Calculated properties

AgInAt4 in I-4, (001) plane strained biaxially by +1.6% by PET-MAD-S 1.6 (machine-learned potential) → volume 43.1 Å³ per atom